Compound, Space group, Theory, Result
thallium magnesium protactinium selenide (Tl₃Mg₂PaSe₆), C2/m, r²SCAN+rVV10, ⟨V_Bader⟩(Tl) 29.6 Å^3; ⟨V_Bader⟩(Mg) 6.3 Å^3; ⟨V_Bader⟩(Pa) 19.8 Å^3; ⟨V_Bader⟩(Se) 33.2 Å^3
Yb-Cu-Bi compound YbCuBi, P6₃mc, r2SCAN meta-GGA, ⟨V_Bader⟩(Yb) 17.4 Å^3; ⟨V_Bader⟩(Cu) 18.2 Å^3; ⟨V_Bader⟩(Bi) 33.8 Å^3
cesium platinum antimonide (Cs₂PtSb₂), Cmcm, r²SCAN+rVV10, ⟨V_Bader⟩(Cs) 39.8 Å^3; ⟨V_Bader⟩(Pt) 27.5 Å^3; ⟨V_Bader⟩(Sb) 42.3 Å^3
(NO)(SO3Cl), P21/c, r²SCAN+rVV10, ⟨V_Bader⟩(N) 10.3 Å^3; ⟨V_Bader⟩(S) 4.9 Å^3; ⟨V_Bader⟩(Cl) 28.9 Å^3; ⟨V_Bader⟩(O) 15.5 Å^3
yttrium gold sulfide (Y₇Au₂S₂), Imm2, r2SCAN meta-GGA, ⟨V_Bader⟩(Y) 19.7 Å^3; ⟨V_Bader⟩(Au) 39.7 Å^3; ⟨V_Bader⟩(S) 29.0 Å^3
thallium gadolinium zinc selenide (TlGdZnSe₃), Cmcm, r²SCAN+rVV10, ⟨V_Bader⟩(Tl) 30.2 Å^3; ⟨V_Bader⟩(Gd) 17.1 Å^3; ⟨V_Bader⟩(Zn) 13.9 Å^3; ⟨V_Bader⟩(Se) 33.3 Å^3
Cu2 K1 Mg2 O12 V3, C2/c, r²SCAN+U, ⟨V_Bader⟩(K) 17.0 Å^3; ⟨V_Bader⟩(Cu) 11.3 Å^3; ⟨V_Bader⟩(Mg) 4.7 Å^3; ⟨V_Bader⟩(V) 7.2 Å^3; ⟨V_Bader⟩(O) 14.6 Å^3
Ba-Sr-Mg compound Ba₂Sr₈Mg, P4/mmm, r2SCAN meta-GGA, ⟨V_Bader⟩(Ba) 51.7 Å^3; ⟨V_Bader⟩(Sr) 54.1 Å^3; ⟨V_Bader⟩(Mg) 81.1 Å^3
F8 Hg1 O2 V2, P1̄, r²SCAN+rVV10, ⟨V_Bader⟩(Hg) 16.6 Å^3; ⟨V_Bader⟩(V) 6.4 Å^3; ⟨V_Bader⟩(O) 15.7 Å^3; ⟨V_Bader⟩(F) 12.8 Å^3
La-Mn-Ni compound LaMn₂Ni₃, P6/mmm, r2SCAN meta-GGA, ⟨V_Bader⟩(La) 20.9 Å^3; ⟨V_Bader⟩(Mn) 12.9 Å^3; ⟨V_Bader⟩(Ni) 15.7 Å^3
Ba5V3O12Cl, P63/m, r2SCAN meta-GGA, ⟨V_Bader⟩(Ba) 24.4 Å^3; ⟨V_Bader⟩(V) 7.6 Å^3; ⟨V_Bader⟩(O) 16.8 Å^3; ⟨V_Bader⟩(Cl) 29.8 Å^3
Ca-La-Pd compound Ca₃LaPd₂, Pmc2₁, r2SCAN meta-GGA, ⟨V_Bader⟩(Ca) 16.7 Å^3; ⟨V_Bader⟩(La) 28.5 Å^3; ⟨V_Bader⟩(Pd) 44.2 Å^3